First-principles data

Task: estimate the PET-OMat-S (machine-learned potential) result for a Ge-on-Si substitution (site 2 of 3) in Fe<sub>6</sub>YSi<sub>6</sub> [P6/mmm] (substitution level 1/18).
Answer: ΔE<sub>sub</sub> 0.6 eV

Q: What does r²SCAN+D3(BJ) give for a neutral Sb vacancy in Bi<sub>2</sub>SbSe<sub>3</sub> [P-3m1] (36-atom host supercell, chemical potentials taken from the elemental phases)?
A: The defect formation enthalpy ΔH<sub>f</sub> is 2.0 eV.

Q: What does hybrid DFT (HSE06) give for Ti3Pt2Zn [Pmma] (remark: doubtful)?
A: The largest atomic spin magnetic moment is 0.707 μB.

Q: What does N12-SX give for the Zn<sub>2</sub>Ag<sub>2</sub>TeO<sub>6</sub>(010) surface [C2/m] (13.8 Å thick film)?
A: The calculated band gap is 2.2 eV.